Calculated properties

Crystal & Symmetry & Case & Method & Remark & Result \\
\hline
methylated amorphous SiO$_{2}$ as a model for SiOCH, with 2.8 Si–CH$_{3}$ nm⁻² and 1.4 OH nm⁻² & - & reaction OH* + ethanedithiol → C2H5S2* + H2O (ethanedithiol = 1,2-ethanedithiol), supercell area of 1.45 nm² & HSE06-D3(BJ)//r2SCAN+rVV10 & not checked against measurements; one patch of a glass that a learned potential made; the slab may have a lower form & ΔE$_{rxn}$ (separated reactants → adsorbed products) -0.11 eV; overall energy change of reaction from isolated reactants to isolated products 0.08 eV; energy of desorption of the volatile product 0.19 eV \\
tungstenite (tungsten disulfide) & P6$_{3}$/mmc, hexagonal & chromium on the tungsten site & DD-RSH-CAM & less sure for a partly filled d or f shell; a charge may not be stable; this method missed its lab check & (-/2-) thermodynamic transition level above the valence band edge 1.56 eV; (-/2-) thermodynamic transition level below the conduction band edge 0.06 eV \\
interstitial F in a stack of amorphous HfO2 between TiN(001) electrodes with 5.2 more O per nm² & - & 2.5 Å from the electrode's outer plane at interface 1, 8.6×10¹³ per cm² & GGA-PBEsol & one site in one model; includes a wider rearrangement of the stack; not checked against measurements & defect formation energy for electrons exchanged with the electrode Fermi level, with respect to F$_{2}$ molecules -2.37 eV \\
polar o-ZrO$_{2}$ (Pca2_1) with a cation sublattice that is 12.5% Ta and 3.12% vacant, the vacancies compensating the Ta & - & fully relaxed at zero stress, one Zr$_{27}$Ta$_{4}$O$_{64}$ special quasirandom structure, uniform switching path that exchanges the polar and spacer layers & GGA-PBEsol & the same calculation in r2SCAN+rVV10 missed its lab check; real films switch at far lower fields & intrinsic switching field from the maximum slope of the energy path, forward 7.4 MV/cm; homogeneous-switching coercive field from the path's steepest slope, backward 8.3 MV/cm \\
H$_{3}$PO$_{4}$(aq) + SiH(OH)(SiH$_{3}$)$_{2}$(aq) → P(O)(OH)$_{2}$(OSiH(OH)(SiH$_{3}$))(aq) + SiH$_{4}$(aq) & - & 1 M undissociated species in pure water, implicit solvent only & DLPNO-CCSD(T)/CBS//B3LYP-D4 plus ωB97M-V/SMD solvation & checked against only a few measurements & ΔG$_{rxn}$ at 25 °C -101.3 kJ mol⁻¹ \\
amorphous In-Ga-Zn oxide (In:Ga:Zn = 1:1:4) & - & O atom (bonded to 4 Zn; 2.72 Å from the defect) at interstitial H (charge +1; as a hydroxyl; nearest metals Zn at 2.3 Å, Zn at 2.4 Å, Zn at 2.5 Å, Zn at 2.6 Å and In at 2.7 Å) & r2SCAN meta-GGA & such values missed their lab check; a learned potential made the glass & nuclear quadrupole coupling constant C_Q of ¹⁷O 1.77 MHz; quadrupolar asymmetry 0.38 \\
orthorhombic SiP & Cmc21 & - & rev-vdW-DF2 & - & shortest phosphorus-silicon distance 2.276 angstrom; minimum Si-Si distance 2.347 angstrom \\
wurtzite-type Al$_{0.75}$Sc$_{0.25}$N with boron substituted on 8.33% of the cation sites & - & (0001) film, +1% biaxial strain, one Al$_{32}$Sc$_{12}$B$_{4}$N$_{48}$ SQS, single-domain & r2SCAN+rVV10 & this method missed its lab check & effective piezoelectric coefficient d$_{33}$,f of a clamped film along the film normal 11.54 pm/V \\